DFT results

Crystal & Space group & Case & Theory & Result \\
\hline
orthorhombic S3SeSn2 & Pmc21 & +2% uniaxial strain along [010] & SevenNet-0+D3(BJ) (machine-learned potential) & strain energy 2.317 meV per atom; longitudinal stress in uniaxial tension (+) or compression (−) 1.587 GPa \\
CaO6Si2Zn clinopyroxene & - & +2.25% shear strain between [100] and [010] & rigid-ion Morse (force field) & strain energy 0.863 meV per atom; τ 1.112 GPa \\
Sc2AlGaO6 & R3 & +3.6% biaxial strain in the (0001) plane & PET-OMAD-S (machine-learned potential) & strain energy 32.77 meV per atom; average in-plane stress (tensile positive) 13.82 GPa \\
Ca3AsPO8 & R3m & +3% uniaxial strain along [11-20] & PET-OMAD-S (machine-learned potential) & strain energy 2.604 meV per atom; longitudinal stress in uniaxial tension (+) or compression (−) 2.650 GPa \\
LiNbO3-type FeO3Ti & - & +2.25% biaxial strain in the (0001) plane, other dimensions held & PET-OMat-S (machine-learned potential) & strain energy 12.78 meV per atom; average in-plane stress (tensile positive) 8.002 GPa \\
orthorhombic CoFeNiPd & Pmmm & +3% uniaxial strain along [010] & SevenNet-l3i5 (machine-learned potential) & strain energy 3.779 meV per atom; longitudinal stress in uniaxial tension (+) or compression (−) 3.317 GPa \\
cubic FeO & Fm-3m & +4.5% uniaxial strain along [111], other dimensions held & CHGNet 0.3.0 (machine-learned potential) & strain energy 7.707 meV per atom; longitudinal stress in uniaxial tension (+) or compression (−) 7.044 GPa \\
rhombohedral PbS2Sn & R-3m & +1% biaxial strain in the (11-20) plane & DFT (LDA) & strain energy 1.781 meV per atom; average in-plane stress (tensile positive) 1.185 GPa \\
InGaP2 & P3m1 & +3.6% shear strain between [1-100] and [11-20] & DFT (PBE) & strain energy 3.659 meV per atom; τ 1.346 GPa \\
tetragonal HfO8Zr3 & P-4m2 & +1.2% uniaxial strain along [001] & DFT (PBE) & strain energy 1.200 meV per atom; longitudinal stress in uniaxial tension (+) or compression (−) 2.860 GPa \\
S2W & - & 2D sheet, +2% biaxial strain in its plane & PET-OMat-S+D3(BJ) (machine-learned potential) & strain energy 11.80 meV per atom; average in-plane stress (tensile positive) 3.184 N/m \\
rhombohedral Sb & R-3m & +2.25% biaxial strain in the (0001) plane & DFT (PBEsol) & strain energy 8.993 meV per atom; average in-plane stress (tensile positive) 2.133 GPa \\